{"compound": "Rh(CH2CHCH2)(CO)2 adsorbed on Al/Rh-terminated RhAl(110)", "method": "r2SCAN+rVV10//rev-vdW-DF2", "remark": "the same calculation in rev-vdW-DF2 missed its lab check", "E_ads (negative if bound) [eV]": -3.33, "ΔE_form (ref. Rh(s), CH4(g), H2O(g), H2(g)) [eV]": 5.29}
{"compound": "amorphous In-Ga-Zn oxide (In:Ga:Zn = 1:4:1)", "system": "O atom (bonded to 2 In, 1 Ga and 1 Zn; 3.52 Å from the defect) at interstitial H (charge +1; as a hydroxyl; nearest metals In at 2.5 Å, In at 2.7 Å, Ga at 3.0 Å, In at 3.2 Å and In at 3.3 Å)", "method": "r2SCAN meta-GGA", "remark": "not checked against measurements; a learned potential made the glass; without the cell's charged background, about 0.2 eV higher per unit of positive charge; with the core hole its sign may differ", "O 1s binding energy shift in the initial-state approximation, relative to the O mean in the pristine film [eV]": 0.29, "initial-state O 1s core-level binding energy shift relative to the same atom in the defect-free structure [eV]": 0.06}
{"compound": "clean molybdenum (110) surface", "system": "inhibitor layer of (dimethylamino)dimethyl(octyl)silane (bound by SiMe2(nOct)(NMe2) → SiC12H28N* + ½ H2), 1.54 nm² cell, 0.7 molecules per nm²", "method": "r2SCAN+rVV10", "work function Φ [eV]": 3.58}
{"compound": "zinc-blende AlP", "space_group": "F-43m", "system": "Zr on Al's site, with the pure elements as reservoirs", "method": "HSE06 hybrid DFT", "remark": "a hybrid suits this metal reservoir poorly; not checked against measurements", "defect formation energy E^f for a mid-gap Fermi level [eV]": 0.58, "defect charge state q (EF at midgap) [e]": 1, "formation energy in the +1 charge state with the Fermi level at the valence band maximum [eV]": -0.56, "formation energy in the 0 charge state with the Fermi level at the valence band maximum [eV]": 1.27}